Simulation summary

PBEsol+DMFT predicts that Y2NiZnO6 (R-3) has a maximum PM-phase persistent d-shell moment of 0.034 μ_B and a maximum equal-time d-shell moment of 1.183 μ_B. PBEsol+DMFT predicts that a (10-11)-oriented surface of Co2Sb3 (R-3c) (thickness t = 7.9 Å) has a maximum PM-phase persistent d-shell moment of 0.450 μ_B, a maximum equal-time d-shell moment of 1.427 μ_B and a quasiparticle mass enhancement 1/Z of 1.431. PBEsol+DMFT gives a (100)-oriented surface of SrNiGe3 (I4mm) (thickness t = 4.3 Å) a maximum PM-phase persistent d-shell moment of 0.059 μ_B, a maximum equal-time d-shell moment of 0.974 μ_B and a quasiparticle mass enhancement 1/Z of 1.096. PBEsol+DMFT gives As substituting for Co in Co2AlSi2 (P-3m1) (8.33% As) a maximum PM-phase persistent d-shell moment of 0.081 μ_B and a maximum equal-time d-shell moment of 1.299 μ_B. PBEsol+DMFT gives a nickel-for-cobalt substitution (Ni_Co) in Ti2MoCo (P4/mmm) (on 1 of 8 sublattice sites) a maximum PM-phase persistent d-shell moment of 0.228 μ_B and a maximum equal-time d-shell moment of 1.733 μ_B. PBEsol+DMFT gives Mn3WO6 (R-3) (remark: not the ground state) a maximum PM-phase persistent d-shell moment of 4.824 μ_B and a maximum equal-time d-shell moment of 4.842 μ_B. PBEsol+DMFT predicts that a (100)-oriented surface of LuFe2Si2 (I4/mmm) (thickness t = 7.7 Å) has a maximum PM-phase persistent d-shell moment of 1.371 μ_B, a maximum equal-time d-shell moment of 2.044 μ_B and a quasiparticle mass enhancement 1/Z of 2.434. PBEsol+DMFT predicts that a tungsten-for-chromium substitution (W_Cr) in La2CrAl3 (P63/mmc) (on 1 of 6 sublattice sites) has a maximum PM-phase persistent d-shell moment of 4.062 μ_B and a maximum equal-time d-shell moment of 4.198 μ_B.